Calculated properties

Calculations on HgBeSe₂ (I4̄2d, tetragonal) with PBEsol, with HSE06's band energies yield a weighted electron mobility, the mobility times the density-of-states mass to the power 3/2 of 26 cm²/(V s) and an electron mobility along c, where the crystal is tetragonal, trigonal or hexagonal of 330 cm²/(V s).